Calculated properties

Formula & Space group & Method & Result \\
\hline
Cu₂ScGaO₄ & No. 164 & r2SCAN with spin–orbit coupling & r2SCAN gap with SOC 1.38 eV \\
Cs₄GeBr₆ & No. 167 & r2SCAN+rVV10 shifted to the HSE06 gap & refractive index n (λ → ∞) 1.83; ε∞ 3.35; optical constant n at 589 nm 1.89; long-wavelength birefringence 0.010; Δn at 589 nm 0.010; constringence 20 \\
TlBiCoF₆ & No. 143 & r2SCAN+U & electron effective mass in the ab plane 13 m₀; electron effective mass along the c axis 22 m₀ \\
AgCuAl2Te4 & I-4 & DFT (r2SCAN) & r2SCAN gap without SOC 1.62 eV \\